Computed values

Compound  Symmetry  System  Theory  Result
Ni$_{8}$Zn$_{2}$N$_{3}$  Cmmm  (010)-oriented surface  RPBE  adsorption energy of COOH by RPBE -0.05 eV; adsorption energy of HCOO by RPBE -0.11 eV; adsorption energy of COOH less that of HCOO by RPBE 0.06 eV
MgAlSi$_{2}$Te$_{6}$  P312  (0001)-oriented surface, slab: large  RPBE  adsorption energy of COOH by RPBE 0.28 eV
CuAu3  Pm-3m  (210) surface  RPBE  adsorption energy of COOH by RPBE -0.25 eV